At the LDA level, cubic RuGe (Pm3̄m) shows an average volume per atom of 13.2 Å³/atom.

According to PET-OMat-S (machine-learned potential), Cd2ZnSe2Te (I-4m2) has an average volume per atom of 29.7 Å³/atom.

According to r²SCAN, HfFe5 (F-43m) (+2.4% uniaxial strain along [110]) has an average volume per atom of 13.5 Å³/atom.

At the r²SCAN level, tetragonal Cs₂Ba₂BiSb (P4̄m2) shows an average volume per atom of 54.0 Å³/atom.